DFT results

Within HSE06, the neutral sulfur vacancy (V_S) (site 1 of 3) in MgHf4S8 (space group C2/m, No. 12) (calculated in a cell of 26 atoms) is found to have a density of states within about 0.4 eV of the Fermi energy of 0.318 states/eV per atom.